Formula	System	Theory	Remark	Ea(D) of the defect (q = +1, 100–400 °C) [eV]	log10 of the Arrhenius prefactor of the diffusivity in cm²/s for charge +1 between 100 and 400 °C
H at an interstitial site in amorphous In-Ga-Zn oxide (In:Ga:Zn = 3:1:2 at. ratio)	168-atom sample no. 3	DD-PBE0 + transition-state theory with r2SCAN prefactors	a learned potential made the glass; the activation energy is too high, to judge by measurements; corrected for the glass's own relaxation	1.29	-1.0
H_i in a-InGaSnZnO (In:Ga:Sn:Zn = 2:1:1:2)	145-atom sample no. 1	HSE06 (relaxed in HSE06) + transition-state theory with r2SCAN prefactors	a learned potential made the glass; the activation energy is too high, to judge by measurements on In-Ga-Zn oxides	1.35	-1.2
H at an interstitial site in amorphous In-W-Zn oxide (In:W:Zn = 3:1:2 at. ratio)	155-atom sample no. 1	HSE06 + transition-state theory with r2SCAN prefactors	a learned potential made the glass; the activation energy is too high, to judge by measurements on In-Ga-Zn oxides	1.00	-2.0
H_i in a-Ga-Zn-O (Ga:Zn = 2:1)	168-atom sample no. 7	HSE06 + transition-state theory with r2SCAN prefactors	a learned potential made the glass; the activation energy is too high, to judge by measurements	0.95	-2.7